Within r2SCAN, ordered Mn₂CoSi₀.₇₅Ge₀.₂₅ (No. 215) (remark: doubtful: the cells may be in different spin or electronic states, so their differences needn't come from the stated change) is found to have an excess enthalpy over a mechanical mixture of F-43m Mn₂CoGe and F-43m Mn₂CoSi of -12.37 meV/atom.
Within r2SCAN, ordered Mn₂CoSi₀.₅Ge₀.₅ (No. 115) (remark: doubtful: the cells may be in different spin or electronic states, so their differences needn't come from the stated change) is found to have an excess enthalpy over a mechanical mixture of F-43m Mn₂CoGe and F-43m Mn₂CoSi of -27.36 meV/atom.